Computed values

According to TASK, Ge2PN3 in P21, #4 has a calculated E_gap of 1.45 eV.